Calculated properties

We ran r2SCAN+rVV10 on the 121Sb Mössbauer spectrum of Rb3K2AuSb2 in R-3m and found that its Sb Mössbauer isomer shift with respect to InSb is 1.10 mm/s, its Mössbauer quadrupole coupling of antimony is -5.57 mm/s, its zz component of the Sb electric-field-gradient tensor in its principal axis system is 12.7 ×10²¹ V/m² and its η of the EFG at Sb is 0.00.
When the 121Sb Mössbauer spectrum of half-Heusler ScPtSb in F-43m is calculated with r2SCAN meta-GGA, the Sb Mössbauer isomer shift with respect to InSb is 2.01 mm/s and the Mössbauer quadrupole coupling of antimony is 0.00 mm/s.
We ran r2SCAN+rVV10 on the 121Sb Mössbauer resonance in Er₂Na₃SbTe₆ in C2/m and found that its Sb Mössbauer isomer shift with respect to InSb is -7.18 mm/s, its Mössbauer quadrupole coupling of antimony is 1.43 mm/s, its zz component of the Sb electric-field-gradient tensor in its principal axis system is -3.26 ×10²¹ V/m² and its η of the EFG at Sb is 0.02.
When the 121Sb Mössbauer spectrum of Cs4TlSbCl12 in I41/amd is calculated with r2SCAN+rVV10, the Sb Mössbauer isomer shift with respect to InSb is 4.55 mm/s, the Mössbauer quadrupole coupling of antimony is -0.09 mm/s, the zz component of the Sb electric-field-gradient tensor in its principal axis system is 0.196 ×10²¹ V/m² and the η of the EFG at Sb is 0.00.
When the 121Sb Mössbauer resonance in Au₂LaSb in Pmmn is calculated with r2SCAN meta-GGA, the Sb Mössbauer isomer shift with respect to InSb is -0.52 mm/s, the Mössbauer quadrupole coupling of antimony is -5.37 mm/s, the zz component of the Sb electric-field-gradient tensor in its principal axis system is 12.2 ×10²¹ V/m² and the η of the EFG at Sb is 0.38.
We ran r2SCAN+rVV10 on the 121Sb Mössbauer spectrum of La4SnSb2 in I-42d and found that its Sb Mössbauer isomer shift with respect to InSb is 1.22 mm/s, its Mössbauer quadrupole coupling of antimony is -3.22 mm/s, its zz component of the Sb electric-field-gradient tensor in its principal axis system is 7.35 ×10²¹ V/m² and its η of the EFG at Sb is 0.21.
We ran r2SCAN meta-GGA on the 121Sb Mössbauer resonance in half-Heusler CoSbTi and found that its Sb Mössbauer isomer shift with respect to InSb is 3.01 mm/s and its Mössbauer quadrupole coupling of antimony is 0.00 mm/s.
We ran r2SCAN meta-GGA on the 121Sb Mössbauer resonance in O₁₂P₄Sb in P2₁ and found that its Sb Mössbauer isomer shift with respect to InSb is -3.42 mm/s, its Mössbauer quadrupole coupling of antimony is 2.10 mm/s, its zz component of the Sb electric-field-gradient tensor in its principal axis system is -4.79 ×10²¹ V/m² and its η of the EFG at Sb is 0.79.
We ran r2SCAN meta-GGA on the 121Sb Mössbauer resonance in FeSbTcTi in F4̄3m and found that its Sb Mössbauer isomer shift with respect to InSb is 4.22 mm/s and its Mössbauer quadrupole coupling of antimony is 0.00 mm/s.
When the 121Sb Mössbauer resonance in Pd₈SbV₂ in C2/m is calculated with r2SCAN meta-GGA, the Sb Mössbauer isomer shift with respect to InSb is 1.11 mm/s, the Mössbauer quadrupole coupling of antimony is 4.02 mm/s, the zz component of the Sb electric-field-gradient tensor in its principal axis system is -9.16 ×10²¹ V/m² and the η of the EFG at Sb is 0.81.
When the 121Sb Mössbauer resonance in RhSbU in F4̄3m is calculated with r2SCAN meta-GGA, the Sb Mössbauer isomer shift with respect to InSb is 1.47 mm/s, the Mössbauer quadrupole coupling of antimony is 0.63 mm/s, the zz component of the Sb electric-field-gradient tensor in its principal axis system is -1.44 ×10²¹ V/m² and the η of the EFG at Sb is 0.00.
When the 121Sb Mössbauer resonance in Ba₂OSb₂Zn₂ in P6₃/mmc is calculated with r2SCAN+rVV10, the Sb Mössbauer isomer shift with respect to InSb is 1.32 mm/s, the Mössbauer quadrupole coupling of antimony is 8.42 mm/s, the zz component of the Sb electric-field-gradient tensor in its principal axis system is -19.2 ×10²¹ V/m² and the η of the EFG at Sb is 0.00.
When the 121Sb Mössbauer resonance in As₂SbSe₃Y₆ in C2/m is calculated with r2SCAN+rVV10, the Sb Mössbauer isomer shift with respect to InSb is 1.68 mm/s, the Mössbauer quadrupole coupling of antimony is -0.70 mm/s, the zz component of the Sb electric-field-gradient tensor in its principal axis system is 1.59 ×10²¹ V/m² and the η of the EFG at Sb is 0.37.
We ran r2SCAN meta-GGA on the 121Sb Mössbauer resonance in CoRh₂Sb in I4/mmm and found that its Sb Mössbauer isomer shift with respect to InSb is 3.22 mm/s, its Mössbauer quadrupole coupling of antimony is 2.86 mm/s, its zz component of the Sb electric-field-gradient tensor in its principal axis system is -6.53 ×10²¹ V/m² and its η of the EFG at Sb is 0.00.
We ran r2SCAN meta-GGA on the 121Sb Mössbauer spectrum of CuNiSbSe3 in P212121 and found that its Sb Mössbauer isomer shift with respect to InSb is -4.71 mm/s, its Mössbauer quadrupole coupling of antimony is 7.66 mm/s, its zz component of the Sb electric-field-gradient tensor in its principal axis system is -17.5 ×10²¹ V/m² and its η of the EFG at Sb is 0.52.
We ran r2SCAN meta-GGA on the 121Sb Mössbauer spectrum of MnSb2O6 in P42/mnm and found that its Sb Mössbauer isomer shift with respect to InSb is 7.72 mm/s, its Mössbauer quadrupole coupling of antimony is 1.63 mm/s, its zz component of the Sb electric-field-gradient tensor in its principal axis system is -3.72 ×10²¹ V/m² and its η of the EFG at Sb is 0.24.
When the 121Sb Mössbauer resonance in rhombohedral Sb₂Se₃ is calculated with r2SCAN+rVV10, the Sb Mössbauer isomer shift with respect to InSb is -7.25 mm/s, the Mössbauer quadrupole coupling of antimony is 0.39 mm/s, the zz component of the Sb electric-field-gradient tensor in its principal axis system is -0.90 ×10²¹ V/m² and the η of the EFG at Sb is 0.00.
When the 121Sb Mössbauer resonance in Pt₆SbV in P4/mmm is calculated with r2SCAN meta-GGA, the Sb Mössbauer isomer shift with respect to InSb is 0.74 mm/s, the Mössbauer quadrupole coupling of antimony is -0.46 mm/s, the zz component of the Sb electric-field-gradient tensor in its principal axis system is 1.06 ×10²¹ V/m² and the η of the EFG at Sb is 0.00.
When the 121Sb Mössbauer resonance in CdClSbSe₂ in C2/m is calculated with r2SCAN+rVV10, the Sb Mössbauer isomer shift with respect to InSb is -6.26 mm/s, the Mössbauer quadrupole coupling of antimony is 7.90 mm/s, the zz component of the Sb electric-field-gradient tensor in its principal axis system is -18.0 ×10²¹ V/m² and the η of the EFG at Sb is 0.05.
We ran r2SCAN+rVV10 on the 121Sb Mössbauer resonance in La₆SbSe₃Sn₂ in C2/m and found that its Sb Mössbauer isomer shift with respect to InSb is 1.16 mm/s, its Mössbauer quadrupole coupling of antimony is -1.17 mm/s, its zz component of the Sb electric-field-gradient tensor in its principal axis system is 2.66 ×10²¹ V/m² and its η of the EFG at Sb is 0.49.
When the 121Sb Mössbauer resonance in Ca₂Sb₂Zn in Ibam is calculated with r2SCAN+rVV10, the Sb Mössbauer isomer shift with respect to InSb is 1.30 mm/s, the Mössbauer quadrupole coupling of antimony is 6.32 mm/s, the zz component of the Sb electric-field-gradient tensor in its principal axis system is -14.4 ×10²¹ V/m² and the η of the EFG at Sb is 0.38.
We ran r2SCAN+rVV10 on the 121Sb Mössbauer resonance in anti-Ruddlesden-Popper Ca₄OSb₂ and found that its Sb Mössbauer isomer shift with respect to InSb is 1.82 mm/s, its Mössbauer quadrupole coupling of antimony is 1.30 mm/s, its zz component of the Sb electric-field-gradient tensor in its principal axis system is -2.96 ×10²¹ V/m² and its η of the EFG at Sb is 0.00.
When the 121Sb Mössbauer resonance in As₂Ni₉Sb in P4/mmm is calculated with r2SCAN meta-GGA, the Sb Mössbauer isomer shift with respect to InSb is 2.96 mm/s, the Mössbauer quadrupole coupling of antimony is -0.72 mm/s, the zz component of the Sb electric-field-gradient tensor in its principal axis system is 1.65 ×10²¹ V/m² and the η of the EFG at Sb is 0.00.
When the 121Sb Mössbauer resonance in BiNb₆Sb in Pm3̄ is calculated with r2SCAN meta-GGA, the Sb Mössbauer isomer shift with respect to InSb is 3.27 mm/s and the Mössbauer quadrupole coupling of antimony is 0.00 mm/s.